- Ba8P5H [I-4, No. 82]: r2SCAN+rVV10 density 4.58 g/cm³, energy above competing phases 7 meV/atom, cohesive energy 3.91 eV/atom
- CaCu2V2O8 [P-1, No. 2]: r2SCAN+U density 3.94 g/cm³, energy above competing phases 46 meV/atom
- SrBi2W4O16 [C2/c]: r2SCAN+rVV10 density 8.04 g/cm³, cohesive energy 6.03 eV/atom
- Ca2Ir2O7 [Fd-3m, No. 227]: r2SCAN meta-GGA density 7.24 g/cm³, energy above competing phases -13 meV/atom, cohesive energy 5.28 eV/atom, states at Fermi level 0.44 per eV per atom
- CeFe4B4 [P4_2/n, No. 86]: r2SCAN meta-GGA density 7.10 g/cm³, energy above competing phases 58 meV/atom, cohesive energy 5.58 eV/atom, states at Fermi level 0.88 per eV per atom
- Bi2Sn2Te5 [P-3m1, No. 164]: r2SCAN+rVV10 density 7.11 g/cm³, energy above competing phases 3 meV/atom, cohesive energy 3.00 eV/atom
- CdAl4Sb4S [I-4, No. 82]: r2SCAN+rVV10 density 4.41 g/cm³, energy above competing phases 78 meV/atom, cohesive energy 3.36 eV/atom
- lepidocrocite (iron(III) oxyhydroxide) [Cmc2_1, No. 36]: r2SCAN+U+rVV10 density 4.01 g/cm³, energy above competing phases 31 meV/atom; vs measured: density 3.961 g/cm³ (lepidocrocite, X-ray)
- CdInAlSe4 [I-4, No. 82]: r2SCAN meta-GGA density 4.83 g/cm³, energy above competing phases -2 meV/atom, cohesive energy 3.31 eV/atom
- LiV3O3F7 [P1, No. 1]: r2SCAN+U density 3.38 g/cm³, energy above competing phases 32 meV/atom
- Ba6Y2Al4O15 [P2/c, No. 13]: r2SCAN meta-GGA density 5.27 g/cm³, energy above competing phases -16 meV/atom, cohesive energy 6.19 eV/atom; vs measured: Ba6Y2Al4O15 (monoclinic): density 5.292 g/cm³ (X-ray density)
- zirconium diphosphide (ZrP2) [Pnma, No. 62]: r2SCAN meta-GGA density 5.03 g/cm³, cohesive energy 5.24 eV/atom, states at Fermi level 0.13 per eV per atom; vs measured: density 5.098 g/cm³ (X-ray)
- DyCr2Si2C [P4/mmm, No. 123]: DFT (PBEsol) density 7.00 g/cm³, states at Fermi level 0.78 per eV per atom
- Sr2SiO3Cl2 [I4/m, No. 87]: r2SCAN meta-GGA density 3.58 g/cm³, energy above competing phases -15 meV/atom, cohesive energy 5.55 eV/atom
- iron monoaluminide (FeAl) [P4/mmm, No. 123]: r2SCAN meta-GGA density 5.46 g/cm³, energy above competing phases 47 meV/atom, cohesive energy 4.33 eV/atom, states at Fermi level 0.50 per eV per atom; vs measured: FeAl (Pm-3m): density 5.56 g/cm³
- ZnCrO(AsO4) [C2/c, No. 15]: r2SCAN+U density 4.72 g/cm³, energy above competing phases 53 meV/atom